1. Ag7Ir (Fm-3m), under an applied pressure of 3 GPa: r²SCAN a 8.066 Å, volumetric mass density 11.99 g/cm³, ⟨dNN⟩ 2.852 Å, shortest Ir nearest-neighbour distance 2.852 Å, distance from iridium to the furthest atom in its first coordination sphere 2.852 Å, ΔV/V0 -2.219 %
2. ordered La2Ni3AuSi0.5Ge3.5 (I-42m), (001)-plane biaxial strain: +1%: r²SCAN a 6.056 Å, unit-cell edge length c 19.61 Å, volumetric mass density 8.490 g/cm³, ⟨dNN⟩ 2.587 Å, shortest Au nearest-neighbour distance 2.563 Å, distance from gold to the furthest atom in its first coordination sphere 2.564 Å